First-principles data

Cu2Pd3V [#123] by r2SCAN meta-GGA => density of electronic states g(E) within roughly 0.2 eV on either side of the Fermi level 0.752 states/eV per atom, isotropically averaged Drude plasma energy 5.197 eV, basal-plane Drude plasma energy ħω_p 5.619 eV, Drude plasma frequency for light polarized along c 4.228 eV, ρ_0λ averaged over transport directions 8.408 10⁻¹⁶ Ω m², ρλ figure of merit for basal-plane transport 6.937 10⁻¹⁶ Ω m²
Sn2YN3 [#139] by r2SCAN meta-GGA => density of electronic states g(E) within roughly 0.2 eV on either side of the Fermi level 0.277 states/eV per atom
AlCrBi2O6 [#146] by TM (remark: doubtful: it includes the strain energy of another functional's geometry) => E_f -2.00 eV/atom
In2YCsBr6 [#146] by r2SCAN+SOC => hole effective mass (harmonic mean over directions) 1.026 m₀
Zn2Mg2S3Te [#160] by SevenNet-l3i5 (machine-learned potential) => mean atomic volume 24.0 A^3/atom
RuInCsH6 [#149] by DFT (PBEsol) => lowest optical phonon frequency at Γ (imaginary shown as negative) 36.55 cm-1
YAgO2 [P63/mmc], at 16 GPa by HSE06 hybrid DFT => calculated electronic band gap 4.08 eV
Zn3CdMgSe5 [#160] by DFT (PBEsol) => lowest optical phonon frequency at Γ (imaginary shown as negative) 26.53 cm-1
MoNi3 [Pmmm] by r2SCAN meta-GGA => E_f 0.04 eV/atom
YScAlN3 [P3m1], +2% uniaxial strain along [0001], other dimensions held by LAK => effective mass of electrons 0.34 m₀
Ga2NbTi3N2 [#156] by DFT-LDA => density of electronic states g(E) within roughly 0.2 eV on either side of the Fermi level 0.490 states/eV per atom
Ru3Nb2La [#123] by BEEF-vdW => density of electronic states g(E) within roughly 0.4 eV on either side of the Fermi level 0.747 states/eV per atom